Calculated properties

[HSE06 with spin–orbit coupling] Ba2AuN (R-3m): σ/τ at zero doping and T = 600 K = 0.0018 ×10¹⁸ per Ω m s, σ/τ at zero doping and T = 900 K = 0.066 ×10¹⁸ per Ω m s
[r2SCAN with spin–orbit coupling] CdZn3O4 (Pmn21) (remark: The undoped crystal's own electrons and holes change the coefficient by 10 μV/K or more up to 10¹⁹ per cm³ at 900 K, and the second set's often at heavier doping and lower temperature too. Those values, of which some even have their sign reversed, hang on the gap, and on giving electrons and holes the same relaxation time. r2SCAN usually makes a gap too narrow. HSE06 gives these bands a gap of 1.98 eV): σ/τ at zero doping and T = 600 K = 0.0035 ×10¹⁸ per Ω m s, σ/τ at zero doping and T = 900 K = 0.080 ×10¹⁸ per Ω m s
[HSE06 with spin–orbit coupling] PtIn6Ga2O8 (Fm-3m): σ/τ at zero doping and T = 900 K = 0.0019 ×10¹⁸ per Ω m s
[HSE06 with spin–orbit coupling] beta-Zr2N2S: σ/τ at zero doping and T = 900 K = 0.00071 ×10¹⁸ per Ω m s
[r2SCAN with spin–orbit coupling] SrGaAlTe4 (P4/nbm) (remark: The undoped crystal's own electrons and holes change the coefficient by 10 μV/K or more up to 10¹⁸ per cm³ at 900 K, and the second set's often at heavier doping and lower temperature too. Those values hang on the gap, and on giving electrons and holes the same relaxation time. r2SCAN usually makes a gap too narrow. HSE06 gives these bands a gap of 1.33 eV): σ/τ at zero doping and T = 600 K = 0.00021 ×10¹⁸ per Ω m s, σ/τ at zero doping and T = 900 K = 0.011 ×10¹⁸ per Ω m s
[HSE06 with spin–orbit coupling] Ag2Te2O7 (Imma): σ/τ at zero doping and T = 600 K = 0.025 ×10¹⁸ per Ω m s, σ/τ at zero doping and T = 900 K = 0.35 ×10¹⁸ per Ω m s
[HSE06 with spin–orbit coupling] GeP2S6 (R3): σ/τ at zero doping and T = 900 K = 0.00021 ×10¹⁸ per Ω m s
[HSE06 with spin–orbit coupling] BaSr3Bi2O (I4mm): undoped electrical conductivity over relaxation time along the a axis at 600 K = 0.0071 ×10¹⁸ per Ω m s, undoped electrical conductivity over relaxation time along the a axis at 900 K = 0.11 ×10¹⁸ per Ω m s, intrinsic electrical conductivity in the c direction divided by the relaxation time at 600 K = 0.00061 ×10¹⁸ per Ω m s, intrinsic electrical conductivity in the c direction divided by the relaxation time at 900 K = 0.0097 ×10¹⁸ per Ω m s
[r2SCAN with spin–orbit coupling] MoSi2-type OsAl2 (remark: The undoped crystal's own electrons and holes change the coefficient by 10 μV/K or more up to 10¹⁸ per cm³ at 600 K and up to 10¹⁹ at 900 K, and the second set's often at heavier doping and lower temperature too. Those values hang on the gap, and on giving electrons and holes the same relaxation time. HSE06 gives these bands a gap of 1.05 eV): undoped electrical conductivity over relaxation time along the a axis at 300 K = 0.00014 ×10¹⁸ per Ω m s, undoped electrical conductivity over relaxation time along the a axis at 600 K = 0.061 ×10¹⁸ per Ω m s, undoped electrical conductivity over relaxation time along the a axis at 900 K = 0.62 ×10¹⁸ per Ω m s, intrinsic electrical conductivity in the c direction divided by the relaxation time at 300 K = 0.00029 ×10¹⁸ per Ω m s, intrinsic electrical conductivity in the c direction divided by the relaxation time at 600 K = 0.13 ×10¹⁸ per Ω m s, intrinsic electrical conductivity in the c direction divided by the relaxation time at 900 K = 1.3 ×10¹⁸ per Ω m s
[HSE06 with spin–orbit coupling] Cu2ZrTeSe2 (C2/m): σ/τ at zero doping and T = 300 K = 3.5e-05 ×10¹⁸ per Ω m s, σ/τ at zero doping and T = 600 K = 0.023 ×10¹⁸ per Ω m s, σ/τ at zero doping and T = 900 K = 0.24 ×10¹⁸ per Ω m s
[HSE06 with spin–orbit coupling] Ag2CdSiTe3S (Cm): σ/τ at zero doping and T = 600 K = 6e-05 ×10¹⁸ per Ω m s, σ/τ at zero doping and T = 900 K = 0.0047 ×10¹⁸ per Ω m s
[HSE06 with spin–orbit coupling] In4Se3 (Pnnm): undoped electrical conductivity over relaxation time along the a axis at 300 K = 1.1e-05 ×10¹⁸ per Ω m s, undoped electrical conductivity over relaxation time along the a axis at 600 K = 0.0083 ×10¹⁸ per Ω m s, undoped electrical conductivity over relaxation time along the a axis at 900 K = 0.10 ×10¹⁸ per Ω m s, intrinsic b-axis conductivity normalised by the relaxation time τ at 300 K = 2e-05 ×10¹⁸ per Ω m s, intrinsic b-axis conductivity normalised by the relaxation time τ at 600 K = 0.014 ×10¹⁸ per Ω m s, intrinsic b-axis conductivity normalised by the relaxation time τ at 900 K = 0.16 ×10¹⁸ per Ω m s
[r2SCAN with spin–orbit coupling] SnS (Cmc21): undoped electrical conductivity over relaxation time along the a axis at 600 K = 5.4e-05 ×10¹⁸ per Ω m s, undoped electrical conductivity over relaxation time along the a axis at 900 K = 0.0046 ×10¹⁸ per Ω m s, intrinsic b-axis conductivity normalised by the relaxation time τ at 600 K = 0.00018 ×10¹⁸ per Ω m s, intrinsic b-axis conductivity normalised by the relaxation time τ at 900 K = 0.013 ×10¹⁸ per Ω m s, intrinsic electrical conductivity in the c direction divided by the relaxation time at 600 K = 0.00012 ×10¹⁸ per Ω m s, intrinsic electrical conductivity in the c direction divided by the relaxation time at 900 K = 0.0083 ×10¹⁸ per Ω m s
[r2SCAN with spin–orbit coupling] Ca3Al2As4 (C2/c): σ/τ at zero doping and T = 900 K = 0.00097 ×10¹⁸ per Ω m s
[r2SCAN with spin–orbit coupling] Cd3BeTe4 (P-43m): σ/τ at zero doping and T = 900 K = 0.00049 ×10¹⁸ per Ω m s
[r2SCAN with spin–orbit coupling] Sr3Sc2Bi4 (C2/m) (remark: The undoped crystal's own electrons and holes change the coefficient by 10 μV/K or more up to 10¹⁸ per cm³ at 300 K, up to 10²⁰ at 600 K and up to 10²⁰ at 900 K, and the second set's often at heavier doping and lower temperature too. Those values hang on the gap, and on giving electrons and holes the same relaxation time. r2SCAN usually makes a gap too narrow. HSE06 gives these bands a gap of 0.49 eV): relaxation-time-normalized electrical conductivity of the undoped crystal along its most conductive axis at 300 K = 0.060 ×10¹⁸ per Ω m s, relaxation-time-normalized electrical conductivity of the undoped crystal along its most conductive axis at 600 K = 1.5 ×10¹⁸ per Ω m s, relaxation-time-normalized electrical conductivity of the undoped crystal along its most conductive axis at 900 K = 4.7 ×10¹⁸ per Ω m s, relaxation-time-normalized conductivity at 300 K (undoped, second-highest principal value) = 0.021 ×10¹⁸ per Ω m s, relaxation-time-normalized conductivity at 600 K (undoped, second-highest principal value) = 0.51 ×10¹⁸ per Ω m s, relaxation-time-normalized conductivity at 900 K (undoped, second-highest principal value) = 1.7 ×10¹⁸ per Ω m s
[r2SCAN with spin–orbit coupling] trigonal Te (P3121) (remark: The undoped crystal's own electrons and holes change the coefficient by 10 μV/K or more up to 10¹⁸ per cm³ at 300 K, up to 10¹⁹ at 600 K and up to 10²⁰ at 900 K, and the second set's often at heavier doping and lower temperature too. Those values hang on the gap, and on giving electrons and holes the same relaxation time. r2SCAN usually makes a gap too narrow. HSE06 gives these bands a gap of 0.37 eV): σ/τ at zero doping and T = 300 K = 0.046 ×10¹⁸ per Ω m s, σ/τ at zero doping and T = 600 K = 0.62 ×10¹⁸ per Ω m s, σ/τ at zero doping and T = 900 K = 2.8 ×10¹⁸ per Ω m s
[r2SCAN with spin–orbit coupling] MgGeAs2 (I-42d): undoped electrical conductivity over relaxation time along the a axis at 600 K = 2.7e-05 ×10¹⁸ per Ω m s, undoped electrical conductivity over relaxation time along the a axis at 900 K = 0.0028 ×10¹⁸ per Ω m s, intrinsic electrical conductivity in the c direction divided by the relaxation time at 600 K = 3.1e-05 ×10¹⁸ per Ω m s, intrinsic electrical conductivity in the c direction divided by the relaxation time at 900 K = 0.0031 ×10¹⁸ per Ω m s
[r2SCAN with spin–orbit coupling] Cd2OS (Cmc21) (remark: The undoped crystal's own electrons and holes change the coefficient by 10 μV/K or more up to 10¹⁸ per cm³ at 600 K and up to 10¹⁹ at 900 K, and the second set's often at heavier doping and lower temperature too. Those values, of which some even have their sign reversed, hang on the gap, and on giving electrons and holes the same relaxation time. r2SCAN usually makes a gap too narrow. HSE06 gives these bands a gap of 1.06 eV): intrinsic electrical conductivity in the c direction divided by the relaxation time at 300 K = 0.00023 ×10¹⁸ per Ω m s, intrinsic electrical conductivity in the c direction divided by the relaxation time at 600 K = 0.062 ×10¹⁸ per Ω m s, intrinsic electrical conductivity in the c direction divided by the relaxation time at 900 K = 0.48 ×10¹⁸ per Ω m s
[HSE06 with spin–orbit coupling] rhombohedral BaBiO3: σ/τ at zero doping and T = 600 K = 0.031 ×10¹⁸ per Ω m s, σ/τ at zero doping and T = 900 K = 0.42 ×10¹⁸ per Ω m s
[r2SCAN with spin–orbit coupling] K2SiAs2 (Ibam): undoped electrical conductivity over relaxation time along the a axis at 900 K = 0.0014 ×10¹⁸ per Ω m s, intrinsic b-axis conductivity normalised by the relaxation time τ at 900 K = 0.00092 ×10¹⁸ per Ω m s, intrinsic electrical conductivity in the c direction divided by the relaxation time at 900 K = 0.0056 ×10¹⁸ per Ω m s
[HSE06 with spin–orbit coupling] Ge5TeSe4 (C2/m): σ/τ at zero doping and T = 300 K = 0.0029 ×10¹⁸ per Ω m s, σ/τ at zero doping and T = 600 K = 0.24 ×10¹⁸ per Ω m s, σ/τ at zero doping and T = 900 K = 1.5 ×10¹⁸ per Ω m s
[r2SCAN with spin–orbit coupling] Ag2MgSnSe4 (I-4) (remark: The undoped crystal's own electrons and holes change the coefficient by 10 μV/K or more up to 10¹⁹ per cm³ at 900 K, and the second set's often at heavier doping and lower temperature too. Those values hang on the gap, and on giving electrons and holes the same relaxation time. r2SCAN usually makes a gap too narrow. HSE06 gives these bands a gap of 1.27 eV): σ/τ at zero doping and T = 600 K = 0.0030 ×10¹⁸ per Ω m s, σ/τ at zero doping and T = 900 K = 0.065 ×10¹⁸ per Ω m s
[r2SCAN with spin–orbit coupling] Bi3InS6 (R3m) (remark: The undoped crystal's own electrons and holes change the coefficient by 10 μV/K or more up to 10¹⁸ per cm³ at 600 K and up to 10¹⁹ at 900 K, and the second set's often at heavier doping and lower temperature too. Those values, of which some even have their sign reversed, hang on the gap, and on giving electrons and holes the same relaxation time. r2SCAN usually makes a gap too narrow. HSE06 gives these bands a gap of 0.81 eV): undoped electrical conductivity over relaxation time along the a axis at 300 K = 1.9e-05 ×10¹⁸ per Ω m s, undoped electrical conductivity over relaxation time along the a axis at 600 K = 0.017 ×10¹⁸ per Ω m s, undoped electrical conductivity over relaxation time along the a axis at 900 K = 0.21 ×10¹⁸ per Ω m s
[r2SCAN with spin–orbit coupling] La2BiInO7 (Imma): σ/τ at zero doping and T = 900 K = 0.0010 ×10¹⁸ per Ω m s
[r2SCAN with spin–orbit coupling] MgB7 (Imma): σ/τ at zero doping and T = 900 K = 0.00052 ×10¹⁸ per Ω m s
[r2SCAN with spin–orbit coupling] BeCdSn2As4 (I-4) (remark: The undoped crystal's own electrons and holes change the coefficient by 10 μV/K or more up to 10¹⁸ per cm³ at 600 K and up to 10¹⁹ at 900 K, and the second set's often at heavier doping and lower temperature too. Those values, of which some even have their sign reversed, hang on the gap, and on giving electrons and holes the same relaxation time. r2SCAN usually makes a gap too narrow. HSE06 gives these bands a gap of 0.77 eV): σ/τ at zero doping and T = 300 K = 0.00021 ×10¹⁸ per Ω m s, σ/τ at zero doping and T = 600 K = 0.038 ×10¹⁸ per Ω m s, σ/τ at zero doping and T = 900 K = 0.31 ×10¹⁸ per Ω m s
[HSE06 with spin–orbit coupling] HgCd7Te8 (F-43m): σ/τ at zero doping and T = 600 K = 0.00020 ×10¹⁸ per Ω m s, σ/τ at zero doping and T = 900 K = 0.0092 ×10¹⁸ per Ω m s
[r2SCAN with spin–orbit coupling] Cu2WTe4 (I-42m) (remark: The undoped crystal's own electrons and holes change the coefficient by 10 μV/K or more up to 10¹⁸ per cm³ at 600 K and up to 10¹⁹ at 900 K, and the second set's often at heavier doping and lower temperature too. Those values hang on the gap, and on giving electrons and holes the same relaxation time. r2SCAN usually makes a gap too narrow. HSE06 gives these bands a gap of 0.95 eV): undoped electrical conductivity over relaxation time along the a axis at 300 K = 9.3e-06 ×10¹⁸ per Ω m s, undoped electrical conductivity over relaxation time along the a axis at 600 K = 0.018 ×10¹⁸ per Ω m s, undoped electrical conductivity over relaxation time along the a axis at 900 K = 0.29 ×10¹⁸ per Ω m s, intrinsic electrical conductivity in the c direction divided by the relaxation time at 300 K = 5.6e-06 ×10¹⁸ per Ω m s, intrinsic electrical conductivity in the c direction divided by the relaxation time at 600 K = 0.0059 ×10¹⁸ per Ω m s, intrinsic electrical conductivity in the c direction divided by the relaxation time at 900 K = 0.087 ×10¹⁸ per Ω m s
[HSE06 with spin–orbit coupling] Zr3Pd4As4 (Pm): σ/τ at zero doping and T = 300 K = 28 ×10¹⁸ per Ω m s, σ/τ at zero doping and T = 600 K = 28 ×10¹⁸ per Ω m s, σ/τ at zero doping and T = 900 K = 30 ×10¹⁸ per Ω m s
[r2SCAN with spin–orbit coupling] CuInTiS4 (Imma) (remark: The undoped crystal's own electrons and holes change the coefficient by 10 μV/K or more up to 10¹⁹ per cm³ at 300 K, up to 10²⁰ at 600 K and up to 10²¹ at 900 K, and the second set's often at heavier doping and lower temperature too. Those values hang on the gap, and on giving electrons and holes the same relaxation time. r2SCAN can close a real gap. HSE06 gives these bands a gap of 0.58 eV): σ/τ at zero doping and T = 300 K = 1.0 ×10¹⁸ per Ω m s, σ/τ at zero doping and T = 600 K = 3.0 ×10¹⁸ per Ω m s, σ/τ at zero doping and T = 900 K = 6.3 ×10¹⁸ per Ω m s
[r2SCAN with spin–orbit coupling] Ca3BiAs (Pmmn) (remark: The undoped crystal's own electrons and holes change the coefficient by 10 μV/K or more up to 10¹⁹ per cm³ at 900 K, and the second set's often at heavier doping and lower temperature too. Those values, of which some even have their sign reversed, hang on the gap, and on giving electrons and holes the same relaxation time. r2SCAN usually makes a gap too narrow. HSE06 gives these bands a gap of 0.90 eV): undoped electrical conductivity over relaxation time along the a axis at 600 K = 0.0050 ×10¹⁸ per Ω m s, undoped electrical conductivity over relaxation time along the a axis at 900 K = 0.11 ×10¹⁸ per Ω m s, intrinsic b-axis conductivity normalised by the relaxation time τ at 600 K = 0.0038 ×10¹⁸ per Ω m s, intrinsic b-axis conductivity normalised by the relaxation time τ at 900 K = 0.072 ×10¹⁸ per Ω m s, intrinsic electrical conductivity in the c direction divided by the relaxation time at 600 K = 0.0039 ×10¹⁸ per Ω m s, intrinsic electrical conductivity in the c direction divided by the relaxation time at 900 K = 0.097 ×10¹⁸ per Ω m s